First-principles data

Task: estimate the PW91 result for triclinic K2Li8TaNbO10 in P1 (remark: doubtful: it includes the strain energy of another functional's geometry).
Answer: energy relative to the composition-weighted average of KLi4NbO5 and KLi4TaO5 in their P-1 forms -0.115 meV atom⁻¹